Computed values

HSE06 gives O_i near the interfaces of HfO2 with a SiO2 interlayer on Si(110) (3.3 Å into the Si from interface 1, the upper (110) face of Si against SiO2, bonded to 2 Si at charge 0) (remark: one site in one model) a total spin moment in charge state 0 of 0.00 μ_B, a shortest bond distance from the O atom, to a neighbouring Si, charge state 0 of 1.629 angstrom and an IAO partial charge on O (charge state 0) of -0.91 e.
HSE06 gives an O vacancy near the interface of SiO2 on Ge(001) (4.0 Å into the amorphous SiO2 from interface 2, at a site bonded to 2 Si) (remark: one site in one model) a total spin moment in charge state 0 of 0.00 μ_B and a shortest Si–Si internuclear distance across the vacancy with defect charge q = 0 of 2.40 angstrom.
HSE06 gives Cl added to a Si dangling bond backed by two C and one N, near the interface between nitrided SiO2 and the (11-20) face of 4H-SiC (Δz = 0.7 Å into 4H-SiC from interface 1) (remark: one site in one model) a total spin moment in charge state 0 of 0.00 μ_B, a shortest bond distance from the Cl atom, to a neighbouring Si, charge state 0 of 2.037 angstrom and an IAO partial charge on Cl (charge state 0) of -0.26 e.
HSE06+D3(BJ) gives a Se vacancy with added 2 F near the interface of amorphous Al2O3 on monolayer WSe2 (distance to interface 1 = 1.6 Å, in 1L-WSe2) (remark: one site in one model) a total spin moment in charge state 0 of 0.00 μ_B.
HSE06 predicts that the nitrogen vacancy with an added oxygen atom near the interface of Al2SiO5 deposited on GaN(0001) (1.5 Å into the GaN from its (0001) gallium-face interface with Al2SiO5 (interface 1)) (remark: one site in one model) has a total spin moment in charge state 0 of 1 μ_B, a shortest bond distance from the O atom, to a neighbouring Ga, charge state 0 of 1.906 angstrom, an IAO partial charge on O (charge state 0) of -0.73 e and a max. Hirshfeld spin per atom (Ga, q = 0) of 0.38 μ_B.
HSE06 gives a single O vacancy near where Al2O3 meets the As-terminated (001) face of GaAs (a-Al2O3 region, 4.7 Å from interface 1 (top face of As-terminated GaAs(001) facing Al2O3), 2-fold coordinated to Al) (remark: one site in one model) a total spin moment in charge state +2 of 0.00 μ_B and a shortest Al–Al internuclear distance across the vacancy with defect charge q = +2 of 4.47 angstrom.
HSE06 gives a near-interfacial V_Ge center in a GeO2-on-Ge(001) stack (7.9 Å deep on the Ge side of interface 1, 4 Ge bonds at the site) (remark: one site in one model) a total spin moment in charge state -1 of 1 μ_B, a shortest Ge–Ge internuclear distance across the vacancy with defect charge q = -1 of 3.12 angstrom and a max. Hirshfeld spin per atom (Ge, q = -1) of 0.24 μ_B.
HSE06 gives Ga vacancy near the interface of coherently strained In0.5Ga0.5As on InP(001) (interface 1, 8.1 Å into In0.5Ga0.5As, 4×As coordination) (remark: one site in one model) a total spin moment in charge state -3 of 0.00 μ_B and a shortest As–As internuclear distance across the vacancy with defect charge q = -3 of 3.52 angstrom.
HSE06 gives Pt-substitutional Hf in freestanding ML 1T-PtSe2 (remark: such sites, shapes and spins missed their lab check) a net spin magnetic moment (q = -1) of 1 μ_B, a Hf–Se bond length to the nearest neighbor (q = -1) of 2.55 angstrom and an atomic charge of Hf by Bader partitioning, total charge -1 of 2.12 e.
HSE06 predicts that an N vacancy near the interface of pseudomorphic Al0.5Ga0.5N on GaN(0001) (3.5 Å into the Al0.5Ga0.5N from interface 1, the Ga face, (0001), of GaN against Al0.5Ga0.5N, at a site bonded to 2 Al + 2 Ga) (remark: one site in one model) has a total spin moment in charge state -1 of 0.00 μ_B and a shortest Al–Ga separation across the vacancy, charge state -1 of 2.73 angstrom.
HSE06 predicts that a single As vacancy near where Al2O3 meets the In-terminated (001) face of InAs (5.1 Å into the InAs from interface 1, the upper cation-terminated (001) face of InAs against Al2O3, site bonded to 4 In) (remark: one site in one model) has a total spin moment in charge state -1 of 0.00 μ_B and a shortest In–In internuclear distance across the vacancy with defect charge q = -1 of 3.09 angstrom.
HSE06 gives oxygen interstitial near the heterointerface of an amorphous ZrO2 film on amorphous Al2O3 (0.2 Å into amorphous Al2O3 from interface 2, bonded to 1 Al + 1 O + 2 Zr at charge 0 and to 1 Al + 2 Zr at charge -2) (remark: one site in one model) a total spin moment in charge state -1 of 1 μ_B, a shortest bond distance from the O atom, to a neighbouring Al, charge state -1 of 2.010 angstrom, an IAO partial charge on O (charge state -1) of -0.58 e and a max. Hirshfeld spin per atom (O, q = -1) of 0.54 μ_B.
HSE06 gives interstitial O near the SiO2/Si(110) interface (a-SiO2, 5.7 Å from interface 2, neighbours 1 H + 1 O at q = 0, 1 H + 1 Si at q = -2) (remark: one site in one model; the defect moves or rebonds away from this site) a total spin moment in charge state -1 of 1 μ_B, a shortest bond distance from the O atom, to a neighbouring H, charge state -1 of 0.958 angstrom, an IAO partial charge on O (charge state -1) of -0.85 e and a max. Hirshfeld spin per atom (O, q = -1) of 0.81 μ_B.
HSE06 gives an adatom of In on free-standing monolayer 1T-ZrS2 (remark: a carrier spreads over the cell; such sites, shapes and spins missed their lab check) a net spin magnetic moment (q = 0) of 1 μ_B, an In–S bond length to the nearest neighbor (q = 0) of 2.92 angstrom, an out-of-plane height of In above the monolayer's outer atomic plane in the 0 charge state of 2.06 angstrom and an atomic charge of In by Bader partitioning, total charge 0 of 0.77 e.
HSE06 gives N replacing O near the interface of an amorphous Al2O3 layer on amorphous In3GaZn2O8 (at a depth of 0.2 Å in amorphous Al2O3 from interface 1, 3-fold coordinated by Al) (remark: one site in one model) a total spin moment in charge state +1 of 0.00 μ_B, a shortest bond distance from the N atom, to a neighbouring O, charge state +1 of 1.561 angstrom and an IAO partial charge on N (charge state +1) of -0.68 e.
HSE06 gives an O vacancy with added NH near the interface of Al2O3 on GaN(0001) (0.8 Å inside the a-Al2O3 layer, measured from interface 1 with the Ga-face (0001) of GaN) (remark: one site in one model) a total spin moment in charge state +1 of 1 μ_B and a max. Hirshfeld spin per atom (N, q = +1) of 0.69 μ_B.